Simulation summary

| formula | space group | system | theory | result |
|---|---|---|---|---|
| Cu5Zn7 | C2/m, #12 | - | r²SCAN | bandwidth of hyperbolic dispersion 0.00 eV; average imaginary part of the interband relative permittivity (800–2500 nm) 32 |
| LaNiPt3B | P6/mmm, #191 | - | r²SCAN | G 77.3 GPa; elastic modulus 203 GPa; Poisson's ratio 0.32; ρ 13.9 g/cm^3; bulk modulus B 184 GPa; universal anisotropy index A^U 0.19 |
| C8H9F8N4NiP | P4/nmm | - | r²SCAN+rVV10 | EFG tensor eigenvalue Vzz for Ni 8.57 ×10²¹ V/m²; quadrupole asymmetry parameter for nickel 0.00; Ni quadrupolar coupling constant CQ (absolute value) 33.6 MHz; highest Ni NQR frequency 16.8 MHz; EFG tensor eigenvalue Vzz for C 3.07 ×10²¹ V/m²; quadrupole asymmetry parameter for carbon 0.87 |
| HfNb3Ru4 | Pmmm, #47 | 99Ru Mössbauer effect | r²SCAN | ⟨δ⟩ relative to Ru metal 0.00 mm/s |